Computed values

* tetragonal Co2PdMn4 [No. 107]: PBEsol (remark: not the ground state; doubtful) enthalpy of formation 0.0 eV per atom
* trigonal ordered Ge0.25Sn0.75S1.25Te0.75 [No. 156]: rev-vdW-DF2 enthalpy of formation -0.2 eV per atom
* monoclinic Yb4SiSe3 [No. 13]: r²SCAN enthalpy of formation -1.8 eV per atom
* Co3Pd2Ge3 [P3m1]: PBEsol enthalpy of formation -0.1 eV per atom
* orthorhombic Ti5Cr [No. 65]: LDA (remark: doubtful: it includes the strain energy of another functional's geometry) enthalpy of formation 0.0 eV per atom
* monoclinic Ge6SSe4Te [No. 8]: vdW-DF-cx (remark: doubtful: it includes the strain energy of another functional's geometry) enthalpy of formation -0.3 eV per atom
* monoclinic La3Al15Hf5O37 [No. 9]: SCAN+rVV10 (remark: doubtful: it includes the strain energy of another functional's geometry) enthalpy of formation -3.5 eV per atom
* monoclinic K3BAs2 [No. 15]: HSE06 enthalpy of formation -0.4 eV per atom
* tetragonal ordered Ge0.2Sn0.8S0.4Te0.6 [No. 139]: PBEsol enthalpy of formation -0.2 eV per atom
* orthorhombic LaScPtNiZn4 [No. 38]: HSE06 enthalpy of formation -0.5 eV per atom
* tetragonal ordered TiIn0.8Ga0.2 [No. 123]: HSE06 (remark: doubtful: it includes the strain energy of another functional's geometry) enthalpy of formation -0.3 eV per atom
* tetragonal TiMnAu6 [No. 123]: r²SCAN enthalpy of formation -0.2 eV per atom
* rhombohedral Ca2BO3F [No. 167]: PBEsol enthalpy of formation -3.0 eV per atom
* orthorhombic Nb5Bi [No. 65]: PET-OMat-S (machine-learned potential) enthalpy of formation 0.1 eV per atom
* monoclinic SbAlCl6 [No. 12]: rev-vdW-DF2 enthalpy of formation -1.3 eV per atom
* tetragonal Cs2PtF5 [No. 123]: PBEsol enthalpy of formation -2.1 eV per atom